Computed values

* Sc₃Ga, thin (101̄0)-oriented layer, about 11 Å thick, with Fe for the outermost Sc: HSE magnetic moment 0.9 μB per atom